DFT results

tetragonal AtCd2P (I-42d) was studied in r2SCAN+rVV10, where its electron mass (in the ab plane) equals 0.10 m_e and its electron mass (along c) equals 0.12 m_e.